Computed values

intermetallic YIrZn in Cmcm was studied in PBEsol, where its density of states within about 0.4 eV of the Fermi energy equals 0.489 states/eV per atom.
A neutral Te vacancy (site 3 of 4) in NbW3Se4Te4 in P3m1 (36-atom cell) was studied in r2SCAN+rVV10, where its density of states within about 0.4 eV of the Fermi energy equals 0.175 states/eV per atom.
Within r2SCAN+SOC, a neutral Ge vacancy in Sc2RhGeSi in C2/m (30-atom cell) is found to have a density of states within about 0.4 eV of the Fermi energy of 0.601 states/eV per atom.
A neutral ruthenium-on-aluminum antisite defect (next to 10 Al and 1 Ru) in intermetallic RuNiAl12 in Amm2 (periodic cell with 42 atoms) was studied in r2SCAN+SOC, where its density of states within about 0.4 eV of the Fermi energy equals 0.343 states/eV per atom.
intermetallic LaY2Ga6 in P-31m was studied in HSE12s, where its density of states within about 0.4 eV of the Fermi energy equals 0.360 states/eV per atom.
A neutral indium vacancy in intermetallic ZrPtIn in F-43m (periodic cell with 24 atoms) was studied in r2SCAN+SOC, where its density of states within about 0.4 eV of the Fermi energy equals 1.042 states/eV per atom.
Within PBEsol, Pb substituting for Sn (11-fold site) in Pd2Sn in P-62m (16.7% Pb) is found to have a density of states within about 0.4 eV of the Fermi energy of 0.301 states/eV per atom.
Within r²SCAN, zirconium incorporated on the titanium sublattice (14-fold site) in Ti3SiC in Cmcm (substituted fraction x = 1/18) is found to have a density of states within about 0.4 eV of the Fermi energy of 0.547 states/eV per atom.
A neutral Ba vacancy in Ba4SrCa3 in P4/mmm (32-atom cell) was studied in PBEsol, where its density of states within about 0.4 eV of the Fermi energy equals 1.563 states/eV per atom.
Tin incorporated on the titanium sublattice in tistarite (Ti2O3) (substituted fraction x = 1/16) was studied in GFN1-xTB (tight binding), where its density of states within about 0.4 eV of the Fermi energy equals 1.477 states/eV per atom.
intermetallic MgAgSn in I4/mmm was studied in LDA, where its density of states within about 0.4 eV of the Fermi energy equals 0.362 states/eV per atom.
Within r2SCAN+SOC, Ag substituting for Pd in Pd2Sn3 in P63/mmc (1 in 12) is found to have a density of states within about 0.4 eV of the Fermi energy of 0.339 states/eV per atom.
Within r2SCAN+SOC, Y8SiTe3Se3 in R-3m is found to have a density of states within about 0.4 eV of the Fermi energy of 0.429 states/eV per atom.
Y3Cu9ZnGa5 in C2/m (close pair) was studied in PBEsol, where its density of states within about 0.4 eV of the Fermi energy equals 0.482 states/eV per atom and its binding energy Eb of the defect pair (negative for attraction) equals 0.035 eV.
A neutral rhodium vacancy in intermetallic BaRhPtIn2 in P4/nmm (periodic cell with 30 atoms) was studied in PBEsol, where its density of states within about 0.4 eV of the Fermi energy equals 0.526 states/eV per atom.
Fe substituting for W (site 1 of 2) in Ta2W2Mo3P7 in P3m1 (1 in 8) was studied in PBEsol, where its density of states within about 0.4 eV of the Fermi energy equals 0.374 states/eV per atom, its spin polarization near EF equals 0.89 %, its net magnetic moment of the simulation cell (spin only) equals 2.321 μ_B and its maximum spin magnetic moment on a single atom equals 1.813 μ_B.
the zirconium titanium molybdenum carbide Zr2TiMoC4 in P-1 was studied in HISS, where its density of states within about 0.4 eV of the Fermi energy equals 0.246 states/eV per atom.
Mo3TiS2Te6 in P3m1 was studied in rVV10, where its density of states within about 0.4 eV of the Fermi energy equals 0.359 states/eV per atom.
A neutral vanadium-on-ruthenium antisite defect in intermetallic TiV2Ru in F-43m (periodic cell with 32 atoms) was studied in rev-vdW-DF2, where its density of states within about 0.4 eV of the Fermi energy equals 1.234 states/eV per atom.
A neutral lanthanum vacancy (12-fold site) in intermetallic La3PdIn11 in P4/mmm (periodic cell with 30 atoms) was studied in BEEF-vdW, where its density of states within about 0.4 eV of the Fermi energy equals 0.530 states/eV per atom.
Within HSE06, a neutral As-on-Rh antisite (12-fold site) in SrRh6SiAs3 in P-6m2 (33-atom cell) is found to have a density of states within about 0.4 eV of the Fermi energy of 0.346 states/eV per atom.
the yttrium aluminum oxide Y6Al2O in Fm-3m was studied in r²SCAN, where its density of states within about 0.4 eV of the Fermi energy equals 0.866 states/eV per atom.
Silicon incorporated on the germanium sublattice in zirconium copper germanide ZrCuGe in I4/mmm (substituted fraction x = 1/10) was studied in r2SCAN+SOC, where its density of states within about 0.4 eV of the Fermi energy equals 0.318 states/eV per atom.
Within rVV10, a neutral sulfur vacancy (site 1 of 3) in Ta2Hf3S3Se7 in P3m1 (periodic cell with 45 atoms) is found to have a density of states within about 0.4 eV of the Fermi energy of 0.346 states/eV per atom.